Calculated properties

1. InGaZnO4 in the amorphous state, Ga atom (bonded to 4 O; to 5 O without the defect; 2.27 Å from the defect) at an O vacancy holding one H (charge +1; as H on metal; the missing O was bonded to 3 In and 1 Ga; nearest metals In at 2.2 Å, Ga at 2.3 Å, In at 2.3 Å, In at 2.7 Å and Ga at 3.6 Å): r²SCAN (remark: such values missed their lab check; a learned potential made the glass) ⁷¹Ga quadrupole coupling constant (C_Q) 3.7 MHz, quadrupolar asymmetry parameter η_Q 0.85